F-covered bixbyite Y2O3(111) with 3.1 F atoms per nm², reaction Y* + F* + H2(g) → YH* + HF(g) at a top Y atom (originally bonded to 3 O and 3 F), surface area of 1.94 nm² per cell by HSE06-D3(BJ)//r2SCAN+rVV10 (remark: not checked against measurements) => reaction energy of the ligand uptake step 2.24 eV
amorphous 1:4:1 indium-gallium-zinc oxide, In atom (with a share of the trapped electrons; neighbours O at 2.05, 2.14, 2.34 and 2.41 Å; nearest metal Ga at 2.78 Å; 1.84 Å from the defect) at an O vacancy (charge 0; the missing O was bonded to 3 In and 1 Ga; nearest metals Ga at 1.6 Å, In at 1.8 Å, In at 2.6 Å, In at 2.7 Å and Ga at 3.2 Å) by LAK ΔSCF on r2SCAN geometries (remark: not checked against measurements; a learned potential made the glass) => ΔBE(In 3d) relative to the In mean in the defect-free film 0.14 eV
h-boron nitride (space group P63/mmc, no. 194), C_B-C_B, expt. lattice, defect charge +1, total spin 1/2, symmetry ≈ C2v by DD-PBE0 on HSE06 geometries => net spin magnetization summed over all B sites 0.18 electrons, net spin magnetization summed over all C sites 0.66 electrons, net spin magnetization summed over all N sites 0.17 electrons
cyclo[CH2CH2CH2CH2CH] adsorbed on Al-terminated D0₂₃-ZrAl3(110) by rev-vdW-DF2 => minimum adsorbate–surface C–Al distance 2.04 Å, r_max(C–C), adsorbate-internal bonds 1.55 Å
the reaction Hf(N(CH3)2)3Cp(g) + SiHCl3(g) → HfSi(s) + 7/2 C2H4(g) + 3 HCN(g) + CH4(g) + 3 HCl(g) by rev-vdW-DF2 (remark: this method missed its lab check, putting depositions too far uphill) => electronic energy change of the reaction, ΔE 9.37 eV, Δ_rG at 200 °C, p_i = 1 bar for every gas 2.53 eV, Δ_rG at 300 °C, p_i = 1 bar for every gas 1.26 eV, Δ_rG at 400 °C, p_i = 1 bar for every gas 0.00 eV
Pb monomer on Ir(111) by transition-state theory on PBEsol with r2SCAN+rVV10's prefactor (remark: the same calculation in r2SCAN+rVV10 missed its lab check on barriers) => single-path hopping rate in the most favourable direction at 25 °C 3.1e+10 s⁻¹
Q³ α-cristobalite SiO2(101) surface (4.9 SiOH nm⁻²), band of the O-H stretch of weakly hydrogen-bonded OH bonded to Si (the lower in wavenumber of 2 such; one mode per cell) at the reacting site after the step O-Ru(C5H5)* + H2O + H2O → O-Ru(OH)* + CpH + H2O (earlier: RuCp2 binds at O-H and loses Cp as CpH), in-plane cell area of 1.6 nm² by r2SCAN+rVV10 (remark: such values missed their lab check in r2SCAN+rVV10; the product may have lower forms) => harmonic vibrational frequency 3702 cm-1, harmonic wavenumber after deuteration (H → D) 2697 cm-1
c-indium sesquioxide, N_O-Va_In, charge 0, spin 1, on the In site with 6 O at a mean 2.19 Å, about C1 symmetry, nucleus: In with 5 O at 2.13 to 2.17 Å and 1 N at 2.50 Å, 2.5 Å from the atom with the most spin by r2SCAN on HSE06 geometries => ¹¹⁵In nuclear quadrupole coupling constant 187 MHz, net spin within the atom's Voronoi cell 0.031 electrons
H transport along the coincidence interface of Rh(111) with β-Si3N4(0001), lattices matched 25:3 by surface cells, in-plane rotation 30°, Si3N4 lattice strained to fit by 2% and 2% by DFT (r2SCAN) (remark: this method missed its lab check; an idealized interface) => interstitial H migration energy along [-101] 0.73 eV, interstitial H migration energy along [1-21] 0.73 eV
amorphous In-Ga-O with In:Ga = 2:1, In atom (bonded to 5 O; 3.57 Å from the defect) at an O vacancy holding one H (charge +1; as H on metal; the missing O was bonded to 2 In and 1 Ga; nearest metals Ga at 2.0 Å, In at 2.1 Å, In at 2.2 Å, In at 3.4 Å and In at 3.6 Å) by LAK on r2SCAN geometries (remark: such values missed their lab check, which had only other elements; a learned potential made the glass; includes a lasting rearrangement of the glass) => C_Q(¹¹⁵In) -270 MHz
α-Al2O3 (space group R-3c), Cu on Al's site, net spin 1 μB at charge -1 and 0 μB at charge -2 by DFT (r2SCAN) (remark: such values missed their lab check) => spectral width of the emission at T = 0 K (e⁻ capture, initial q = -1) 0.61 eV, emission FWHM at 0 K for hole capture in charge state -2 0.59 eV
uncovered GaN(10-10) substrate, recoil ejection of N from the surface, one trajectory with 8.135 eV imparted along the outward normal to the topmost atom, N, held to the surface by 3 N-Ga bonds, 0.99 nm² surface cell at 0 K by r2SCAN molecular dynamics => potential energy gain after 68.63 fs 6.48 eV, potential energy gain after 87.64 fs 6.78 eV